Calculations on orthorhombic Zr4IrCu [Cmmm, No. 65] with HISS yield an average volume per atom of 19.3 Å³/atom.

With PBEsol, we obtain for Sn2HfSiO8 [Cmmm] a transverse sound velocity vt of the polycrystalline aggregate of 3.923 km/s and a Debye temperature ΘD from the average sound velocity of 583.9 K.